Computed values

Formula	Space group	Case	Method	Remark	Result
WC	P-6m2	diffusion of interstitial boron, path involves C kick-out, forming B_C	RPBE on rescaled r²SCAN geometries	not checked against measurements; a lower path may have been missed	activation barrier for 3D migration neglecting zero-point vibrational energy 5.21 eV; migration energy Em for three-dimensional diffusion including r2SCAN ZPE 5.19 eV
Mo3Si	Pm-3n	S migration by the interstitial mechanism	r²SCAN+rVV10 on rescaled r²SCAN geometries	not checked against measurements	activation barrier for 3D migration neglecting zero-point vibrational energy 0.44 eV; migration energy Em for three-dimensional diffusion including r2SCAN ZPE 0.42 eV
Au	Fm-3m	Cl migration by the interstitial mechanism	RPBE on rescaled r²SCAN geometries	not checked against measurements; the small cell strains the interstitial, raising its energy; the small cell strains the saddle, raising its energy; the barrier differs much at the rougher settings that chose the path	activation barrier for 3D migration neglecting zero-point vibrational energy 0.34 eV; migration energy Em for three-dimensional diffusion including r2SCAN ZPE 0.32 eV
HfN	Fm-3m	diffusion of interstitial bromine, at the energy minimum Br displaces one N atom and sits on its lattice site	PBEsol on rescaled r²SCAN geometries	not checked against measurements; the small cell strains the interstitial, raising its energy; the small cell strains the saddle, raising its energy	activation barrier for 3D migration neglecting zero-point vibrational energy 2.64 eV; migration energy Em for three-dimensional diffusion including r2SCAN ZPE 2.63 eV
Al3Ni2	P-3m1	diffusion of interstitial iodine, at the energy minimum I displaces one Al atom and sits on its lattice site	r²SCAN+rVV10 on rescaled r²SCAN geometries	not checked against measurements; the lowest interstitial has a host atom off its site, which may take a high barrier to reach; in the undisturbed crystal it would dissolve less, bind to vacancies much more strongly and perhaps move faster; reaching this path from the most stable site may cost more	activation barrier for 3D migration neglecting zero-point vibrational energy 1.56 eV; migration energy Em for three-dimensional diffusion including r2SCAN ZPE 1.55 eV
AlSc	Pm-3m	diffusion of interstitial helium	r²SCAN	not checked against measurements	activation barrier for 3D migration neglecting zero-point vibrational energy 0.40 eV; Em (3D diffusion, with ZPE) 0.38 eV
AlRh	Pm-3m	diffusion of interstitial helium	PBEsol on rescaled r²SCAN geometries	not checked against measurements	activation barrier for 3D migration neglecting zero-point vibrational energy 0.43 eV; migration energy Em for three-dimensional diffusion including r2SCAN ZPE 0.37 eV
TaSi2	P6222	diffusion of interstitial oxygen	PBEsol on rescaled r²SCAN geometries	not checked against measurements; reaching this path from the most stable site may cost more	activation barrier for 3D migration neglecting zero-point vibrational energy 0.61 eV; migration energy Em for three-dimensional diffusion including r2SCAN ZPE 0.60 eV
MoP	P-6m2	Cl migration by the interstitial mechanism, on the way Cl takes a site of P and pushes that atom out	r²SCAN+rVV10 on rescaled r²SCAN geometries	not checked against measurements; the small cell strains the saddle, raising its energy; reaching this path from the most stable site may cost more	activation barrier for 3D migration neglecting zero-point vibrational energy 2.77 eV; migration energy Em for three-dimensional diffusion including r2SCAN ZPE 2.74 eV
MoSi2	I4/mmm	diffusion of interstitial fluorine	r²SCAN+rVV10 on rescaled r²SCAN geometries	not checked against measurements	activation barrier for 3D migration neglecting zero-point vibrational energy 0.78 eV; migration energy Em for three-dimensional diffusion including r2SCAN ZPE 0.77 eV
CoSi2	Fm-3m	diffusion of interstitial boron, at the energy minimum B displaces one Co atom and sits on its lattice site	PBEsol on rescaled r²SCAN geometries	not checked against measurements; the lowest interstitial has a host atom off its site, which may take a high barrier to reach; in the undisturbed crystal it would dissolve less, bind to vacancies much more strongly and perhaps move faster; reaching this path from the most stable site may cost more	activation barrier for 3D migration neglecting zero-point vibrational energy 2.42 eV; migration energy Em for three-dimensional diffusion including r2SCAN ZPE 2.43 eV
Co	Fm-3m	P migration by the interstitial mechanism, ferromagnetic	r²SCAN on rescaled RPBE geometries	not checked against measurements; this functional tends to overestimate metals' moments	activation barrier for 3D migration neglecting zero-point vibrational energy 0.86 eV; 3D diffusion barrier with RPBE zero-point correction 0.83 eV
Os	P63/mmc	N migration by the interstitial mechanism	RPBE on rescaled r²SCAN geometries	the same calculation in r2SCAN missed its lab check on diffusivities; reaching this path from the most stable site may cost more	activation barrier for 3D migration neglecting zero-point vibrational energy 1.58 eV; migration energy Em for three-dimensional diffusion including r2SCAN ZPE 1.53 eV
V2N	P-31m	diffusion of interstitial boron	r²SCAN+rVV10 on rescaled r²SCAN geometries	not checked against measurements; the lowest interstitial has a host atom off its site, which may take a high barrier to reach; in the undisturbed crystal it would dissolve less, bind to vacancies more strongly and perhaps move faster	activation barrier for 3D migration neglecting zero-point vibrational energy 2.71 eV; migration energy Em for three-dimensional diffusion including r2SCAN ZPE 2.70 eV